ordered ThSe0.5S2.5 (#6); r2SCAN+D3(BJ); a-axis length: 5.448 Å; lattice parameter b: 4.171 Å; unit cell dimension c: 9.368 Å; calculated density: 5.541 g/cm³; average distance from each atom to its closest neighbor: 2.506 Å; β angle of the conventional unit cell: 98.03 deg
Li2TaNbO6 (R3); DFT (PBEsol); low-frequency dielectric constant: 41
C7Hf6Zr (#166), substitutional Sc on the Hf site (site 2 of 3), dopant: Sc, 5.56%; AM05; density of states within about 0.4 eV of the Fermi energy: 0.162 states/eV per atom
CuPt-ordered Ga2PAs (R3m), (11-20) surface, 4.0 Å film; RPBE (remark: doubtful: it includes the strain energy of another functional's geometry); specific surface energy: 0.4 J/m²
cristobalite-like BO4P, neutral O interstitial, 48-atom cell, chemical potentials of the pure elements; DFT (r2SCAN); defect formation energy: 2.9 eV
Co3Pd2 (#12); MEAM (force field); atomic volume: 13 Å3/atom
CuPt-ordered In0.5Ga0.5As, (11-20) facet, 6.2 Å thick; PBE+D3(BJ); ionization potential (IP): 5.0 eV
SnGeS2 (Cm), (010) surface, 3.9 Å film; DFT (PBEsol); EA: 3.7 eV
In2Ga3As4Sb (R3m), Cd substituting for In (next to 4 As), 25% Cd; DFT (LDA); calculated HOMO-LUMO gap: 0.000 eV
ordered Hf0.6Zr0.4N (#12), neutral vacancy on the N sublattice (site 1 of 3), 30-atom cell, chemical potentials of the pure elements; DFT (r2SCAN) (remark: doubtful); defect formation energy: 3.6 eV
LiPS4Zn (#82), (100) facet, 14.3 Å thick; DFT (PBEsol); ionization potential (IP): 6.3 eV
CdCl2 (P-4m2), sheet, 2 layers; DFT (LDA); ionization potential (IP): 7.6 eV